Calculations on the (11-20) surface of 1H-CaAlSi (P-6m2) (8.4 Å film) with PBE+D3 (remark: doubtful: it includes the strain energy of another functional's geometry) yield a surface formation energy of 1.20 J m⁻².
Calculations on the (100) surface of GeTiO4 (Cmmm) (9.7 Å film) with rigid-ion Morse (force field) yield a surface formation energy of 1.91 J m⁻².
With PET-OMAD-S (machine-learned potential), we obtain for Sb substituting for Te (Sb_Te) in Hg2STe (R3m, rhombohedral) (1 of 7 replaced) a ΔE_sub of 0.78 eV.
Calculations on Au substituting for Ag (Au_Ag) in MgAg2Al (Fm-3m, cubic) (1 of 16 replaced) with DFT (PBEsol) yield a density of states within about 0.4 eV of the Fermi energy of 0.242 states/eV per atom.